monoclinic GeSSe (Cc, monoclinic)
functional: LDA
total energy with respect to the I212121-ordered phase: 0.277 meV per atom

orthorhombic CuGaSTe (Pmm2, orthorhombic)
functional: PBEsol
total energy with respect to the I212121-ordered phase: 8.767 meV per atom

tetragonal Ge$_{4}$Si$_{3}$Sn (P-4m2, tetragonal)
functional: PET-MAD-S 1.6 (machine-learned potential)
total energy with respect to the I212121-ordered phase: 3.860 meV per atom

SnSSe (Pc)
functional: LDA
remark: doubtful: it includes the strain energy of another functional's geometry
total energy with respect to the I212121-ordered phase: 1.392 meV per atom

tetragonal Cd$_{2}$SSe (P-4m2, tetragonal), P-4m2-ordered, unlike-pair fraction 33%
functional: HSE06
remark: doubtful: it includes the strain energy of another functional's geometry
total energy with respect to the I212121-ordered phase: 0.831 meV per atom

zinc-blende SiGe (F-43m)
functional: r²SCAN
total energy with respect to the I212121-ordered phase: 5.955 meV per atom

monoclinic AsGaInP (C2, monoclinic), C2 ordering
functional: MACE-MPA-0 (machine-learned potential)
total energy with respect to the I212121-ordered phase: 2.016 meV per atom

BeSiCO (Pm)
functional: MACE-MPA-0 (machine-learned potential)
total energy with respect to the I212121-ordered phase: 12.57 meV per atom